Calculated properties

[HSE06 on r2SCAN geometries] amorphous In-Zn oxide (In:Zn = 1:3), O atom (bonded to 1 In and 3 Zn at 1.97 to 2.22 Å), defect-free, quenched sample 6 (remark: such values missed their lab check; a learned potential made the glass): ¹⁷O quadrupole coupling constant (C_Q) = -2.97 MHz
[HSE06 ΔSCF on r2SCAN+rVV10 geometries] anatase TiO₂(001) hydroxylated to 4.7 terminal OH groups/nm², O atom (in C6H15O3Ti; bonded to C and Ti) of the adsorbed product of the step O-Ti(OiPr)3* + H2O → O-Ti(OH)(OiPr)2* + iPrOH (earlier: Ti(OiPr)4 binds at O-H and loses OiPr as iPrOH), adsorbate coverage of 0.78 per nm² (remark: not checked against measurements; the real surface's full reconstruction is left out; the product may have lower forms): ΔBE of O 1s with respect to O bonded to C and Ti in isolated gas-phase titanium tetraisopropoxide = 0.29 eV
[rev-vdW-DF2] surface reaction H₂O* + F* ⟶ HF* + OH* on the Rh(100) slab (remark: not checked against measurements): energy of reaction with all species adsorbed separately = 0.14 eV
[B3LYP-D4/C-PCM] the first intermediate in the aqueous cleavage of the Si-O bond of Si(OH)2F-OSi(OH)3 (a cluster model of SiO2) by water, 4 further explicit waters, in pure water, associative path; at this point: adduct: interatomic distance r(Si-O) for the bond to the departing group = 1.649 Å
[HSE06-D3(BJ)//r2SCAN+rVV10] (0001)-oriented beta-Si₃N₄ with surface concentrations of 6.0 NH₂/nm2 and 6.0 NH/nm2, reaction Al-N-H* + TaCl5 → Al-N-TaCl4* + HCl (next cycle's ligand exchange; following N-H* + AlMe3 → N-AlMe2* + CH4 and then N-AlMe2* + NH3 → N-AlMe(NH2)* + CH4 and then N-AlMe(NH2)* + NH3 → N-Al(NH2)2* + CH4; the grafted Al is bonded to one N and two NH2 of the surface), cell area 1.50 nm² (remark: not checked against measurements; includes a rearrangement of the surface; other bonds change too): pre-reaction adsorption energy (negative = energetically favorable) = -2.75 eV
[r2SCAN ΔSCF on r2SCAN+rVV10 geometries] clean (100) facet of the cubic polymorph of TaN (distorted structure), Mo atom (bonded to O and 4 Cl, and to N and Ta of the surface) of intact adsorbed MoOCl4, adsorbate coverage of 0.65 per nm² (remark: its lab check passed, but had no case like this; the thin slab distorts; the surface is metastable, as it has a lower form; partly dissociated, with a bond stretched by over 18%; the slab is probably too thin, so it may be 0.4 eV off; its calibration, in a metal, may not carry over; at best metastable, as a reacted form is lower; less sure for a transition metal in a compound): Mo 3d5/2 BE (vs. EF, one-point calibration to experiment) = 228.40 eV
[RPBE//rev-vdW-DF2] CH₃CHCH₂(ads) → CH₃CHCH(ads) + H(ads) on Al-terminated Ni₂Al₃(101̄1): barrier height from the adsorbed reactant to the transition state = 1.32 eV, transition-state energy relative to the gas-phase reactant = 0.38 eV
[RPBE//rev-vdW-DF2] reaction Co(acac)2(g) + 0.6735 SiH(CH3)3(g) → Co(s) + 0.6735 Si(CH3)3(OC(CH3)(CHC(CH3)(O)))(g) + 0.9388 CHCCHCO(g) + 6/7 CO2(g) + 2.02 CH4(g), acac: acetylacetonate (remark: this method missed its lab check, putting depositions too far uphill): ΔE_elec of reaction = 1.05 eV, ΔrG at 200 °C, pi = 1 bar for every gas = -1.40 eV, ΔrG at 300 °C, pi = 1 bar for every gas = -1.87 eV, ΔrG at 400 °C, pi = 1 bar for every gas = -2.33 eV
[LAK on r2SCAN geometries] amorphous In-Ga-Zn oxide (In:Ga:Zn = 10:1:1), O atom (bonded to 1 In, 1 Ga and 1 Zn; 3.42 Å from the defect) at interstitial H (charge -1; as H on metal; nearest metals In at 1.8 Å, Zn at 2.2 Å, In at 2.8 Å, In at 3.2 Å and In at 3.2 Å) (remark: such values missed their lab check; a learned potential made the glass; usually not the lowest form at this charge; includes a lasting rearrangement of the glass): ¹⁷O quadrupole coupling constant (C_Q) = 4.40 MHz
[r2SCAN ΔSCF] β-Ga2O3 in C2/m, Be on Ga's site next to a vacancy of O, charge +1, on the O site with 3 Ga at 1.84 to 1.94 Å and the Ga site with 4 O at 1.84 to 1.87 Å, atom: Be with 3 O at 1.56 to 1.58 Å, part of the defect (remark: such values missed their lab check, which had only other elements; functionals differ on Be's initial-state shifts): initial-state Be 1s binding-energy shift with respect to the Be_Ga defect with charge -1 = 0.62 eV, final-state screening term in ΔEB(Be 1s) relative to Be_Ga(q = -1) = 0.19 eV
[r²SCAN] Re in P63/mmc, dissolved Pt (remark: this method missed its lab check on differences between solutes): activation energy for vacancy-mediated diffusion at equilibrium, referenced to the most stable site = 5.41 eV
[LAK on r2SCAN geometries] a-In₂O₃, In atom (bonded to 6 O; 3.73 Å from the defect) at an O vacancy (charge +2; the missing O was bonded to 3 In; nearest metals In at 2.0 Å, In at 2.1 Å, In at 2.2 Å, In at 3.4 Å and In at 3.6 Å) (remark: such values missed their lab check, which had only other elements; a learned potential made the glass): ¹¹⁵In nuclear quadrupole coupling constant (C_Q) = -224 MHz
[rev-vdW-DF2] SiH2CH3 adsorbed on Ni/Si-terminated NiSi(111) precovered with 1.9 Me-amd per nm², 1.54 nm² cell, Me-amd: N,N'-dimethylacetamidinate (remark: this method missed its lab check on clean surfaces; the layer rearranges into a higher form than its reference, and a lower one may exist; the search may have missed a lower arrangement of the layer; the clean surface's cell may differ in width): ΔΔE_ads vs. clean surface (positive = weaker binding) = 0.17 eV
[DD-r2SCAN] alpha-Al₂O₃ in R3̄c, No. 167, C_O-Ge_Al complex, lowest-energy configuration for each charge state (remark: not checked against measurements): relaxation volume at charge +1, Fermi level at the top of the valence band = 6.6 Å³, relaxation volume (charge state +1, electron reservoir at the CBM) = 14.6 Å³
[ωB97M-V/SMD//B3LYP-D4] HF/H₃O⁺ cleavage of the Si-O bond in Si(CH₂CH₂CF₃)(OH)₂-OSiH₃, a cluster model of a low-k film or silane monolayer, in aqueous solution, 3 more waters included explicitly, 1 mol dm⁻³ etchant with its components already associated, proceeds associatively (remark: this method missed its lab check; the change with temperature is unreliable): Gibbs free energy of activation ΔG‡ at 80 °C for the greatest climb from the reactants or any previously reached minimum = 83.0 kJ/mol, log₁₀(k_TST/s⁻¹) per bond (80 °C, [preassociated etchant] = 1 M) = 0.6
[r²SCAN] amorphous In-Zn oxide (In:Zn = 1:2), Zn atom (bonded to 4 O; 3.59 Å from the defect) at interstitial H (charge -1; as a hydroxyl; nearest metals Zn at 2.3 Å, Zn at 2.4 Å, In at 2.8 Å, Zn at 3.0 Å and In at 3.0 Å) (remark: such values missed their lab check; a learned potential made the glass; it may ionize in a larger cell; metals trap two of the electrons, and in HSE06 such forms are almost never as stable as charge +1): ⁶⁷Zn NMR quadrupolar coupling parameter C_Q = 8.4 MHz, ηQ = 0.75
[optB88-vdW on rev-vdW-DF2 geometries] bare monoclinic WO3(001), ordered monolayer of the phosphonic acid C6H6F9O3P (R-PO(OH)2 → RPO3H* + H*, R = 1H,1H,2H,2H-perfluorohexyl, H* on a surface anion), 3.69 molecules per nm², 2 per cell (remark: this kind of calculation missed its lab check; such changes were mostly too negative; protons moved, so the layer isn't quite the equation's product): WF shift vs. uncoated substrate (flat-band vacuum-level step) = -0.31 eV
[rev-vdW-DF2] adsorbate-free Ru(0001), band of the symmetric Ru-Si stretch of SiH bonded to three Ru (mixed with the wag of H bonded to Ru and Si; one mode per cell) at the reacting site before the step Cl* + SiH3* → SiH3Cl (earlier: SiH3Cl dissociates at its bond to Cl), 1.0 nm² surface cell (remark: such values missed their lab check in r2SCAN+rVV10): harmonic normal-mode frequency = 389 cm-1
[HSE06 ΔSCF on r2SCAN+rVV10 geometries] (0001) surface of AlN with three fluorine atoms for every four outermost aluminum atoms, surface F atom (bonded to Al; 0.1 Å below the adsorbate-free surface's top heavy atom; one of 6 alike) beside intact adsorbed acetylacetone (enol), adsorbate coverage of 1.00 per nm² (remark: its lab check passed, but had no case like this; the slab has an unscreened polarization field; the slab's own field lowers the top's lines by roughly 0.55 eV against the substrate's; a bond of the surface opens): F 1s binding energy (referenced to the vacuum level of the adsorbate-free surface, calibrated to one measured line) = 690.26 eV
[r2SCAN+rVV10] H/Ge(001)-(2×1), H-covered everywhere but the reaction site, reaction SiHCl3(g) → SiHCl2* + Cl* (dissociative adsorption; SiHCl2 goes to the Ge atom and Cl to the Sn atom) at the two atoms of one dimer (bare Ge and bare Sn), 2.56 nm² supercell: ΔE_ZPE of the intrinsic activation barrier (adsorbed state → TS) = -0.02 eV, ZPE(TS) − ZPE(separated reactants) = -0.01 eV, zero-point energy correction to the adsorption energy before reaction = 0.01 eV, zero-point correction to ΔE_rxn, from the separated reactants to the product = 0.01 eV
[HSE06-D3(BJ)//r2SCAN+rVV10] dimerized Si(100)-(2×1) with one terminal Si-H bond per dimer atom, etch step H(g) → H (on the site's neighbour Si), with the surface's Si-Si parted (the first reaction of H• near the Sn-Si back bond of (*Si)2(*SiH)SnH; Sn in place of the reacting Si atom), cell area 1.18 nm² (remark: its k-points omit Γ, so the gap may be too wide): calculated HOMO–LUMO gap of the thin slab before the step, including surface states = 2.08 eV, slab HOMO energy vs. vacuum before the reaction step = -5.39 eV, slab LUMO energy vs. vacuum before the reaction step = -3.31 eV, calculated thin-slab energy gap with the products still on the surface, taking surface states into account = 1.18 eV
[r²SCAN] HfZrO₄ in Pc, No. 7, Fe_Hf, total magnetization (μB): 5 for q = -1, 4 for q = -2: configuration coordinate displacement ΔQ for the -1/-2 transition = 1.49 amu^½ Å, peak atomic displacement for the -1/-2 charge-state pair = 0.16 Å
[r2SCAN+rVV10] bare MgO(100), ligand transfer O* + Htfac → O-H* + tfac* (tfac = trifluoroacetylacetonate), which hands tfac to a top Mg atom (originally bonded to 5 O), 1.41 nm² cell: new O–Mg bond length in the product = 2.23 Å, new H–O bond length in the product = 0.99 Å
[r2SCAN+rVV10] α-cristobalite SiO2(101) with 4.9 single silanols per nm², reaction O-H* + Ta(OEt)5 → O-Ta(OEt)4* + EtOH (first ligand exchange), 1.63 nm² cell (remark: this method missed its lab check on barriers): transition-state energy above the adsorbed reactants = 0.01 eV, energy of the transition state with respect to the infinitely separated reactants = -1.66 eV, back-reaction barrier from the surface-bound products = 0.43 eV
[r2SCAN+rVV10] B/P co-doped amorphous silica (3 B and 2 P per 14 Si, Si₂₈B₆P₄O₇₅ supercell), reaction Si-O + HBr → Si-Br + H-O of one molecule with one Si-O bond, once the molecule has reacted with one 1.62 Å bond between the attacked Si (bonded to 4 O) and the leaving O (bonded to 2 Si, bond angle 137°), selected for its low transition state (remark: the glass is a bond-switching model): separation between the Si under attack and the departing O = 3.14 Å, distance between the attacked Si and the Br of the molecule = 2.24 Å, internuclear distance r from the transferred H to the Br of the attacking molecule = 2.32 Å, distance between the leaving O and the transferred H = 0.97 Å
[transition-state theory on r2SCAN+rVV10] single magnesium adatom supported on monolayer SnS₂ in the 1T phase (remark: this method missed its lab check on barriers): site-to-site jump frequency per path along the easiest direction at 25 °C = 0.27 s⁻¹, site-to-site jump frequency per path along the easiest direction at 100 °C = 130 s⁻¹, site-to-site jump frequency per path along the easiest direction at 250 °C = 160000 s⁻¹, site-to-site jump frequency per path along the easiest direction at 400 °C = 8.3e+06 s⁻¹
[PBEsol on HSE06 geometries] wurtzite GaN, Be_Ga-Fᵢ complex, charge -1, spin 1/2, about Cs symmetry, nucleus: Ga with 4 N at 1.96 to 1.97 Å, 2.46 Å from the atom with the most spin (remark: the isotropic part lacks core polarization): ⁶⁹Ga isotropic hyperfine coupling = -48.1 MHz, Ga-69 dipolar hyperfine constant A_dip (A∥ = A_iso + 2A_dip) = 3.24 MHz
[binary-encounter-Bethe (BEB) theory on G0W0 levels//ωB97X-D3(BJ)] gaseous Zr(NHMe)(OMe)3, name: trimethoxo(methylamido)zirconium (remark: not checked against measurements): total EI cross section (70 eV) = 25.6 Å², total EI cross section (100 eV) = 25.3 Å², total EI cross section (200 eV) = 20.5 Å², total EI cross section (500 eV) = 12.3 Å², total EI cross section (1000 eV) = 7.48 Å²
[ωB97M-V//r2SCAN+rVV10] β-ZrF4(-111), reaction ZrI2* + F* + SiI4(g) → ZrI3* + SiFI3(g) at a top Zr atom (originally bonded to 6 F), 1.80 nm² cell (remark: not checked against measurements): ΔE of ligand uptake = 0.02 eV
[binary-encounter-Bethe (BEB) theory on G0W0 levels//ωB97X-D3(BJ)] gaseous SeH(OMe), name: hydrido(methoxo)selenium (remark: not checked against measurements): total EI cross section (70 eV) = 9.38 Å², total EI cross section (100 eV) = 9.07 Å², total EI cross section (200 eV) = 7.14 Å², total EI cross section (500 eV) = 4.16 Å², total EI cross section (1000 eV) = 2.52 Å²
[DD-r2SCAN] zinc-blende GaAs, Hf_Ga, lowest-energy configuration for each charge state: isotropic elastic dipole in charge state +1 with the Fermi level at the VBM (positive for lattice expansion) = 6.3 eV
[transition-state theory on PBEsol with r2SCAN+rVV10's prefactor] single Nb atom adsorbed on Cu(100) (remark: the same calculation in r2SCAN+rVV10 missed its lab check on barriers): site-to-site jump frequency per path along the easiest direction at 25 °C = 27 s⁻¹, site-to-site jump frequency per path along the easiest direction at 100 °C = 4500 s⁻¹, site-to-site jump frequency per path along the easiest direction at 250 °C = 1.5e+06 s⁻¹, site-to-site jump frequency per path along the easiest direction at 400 °C = 3.8e+07 s⁻¹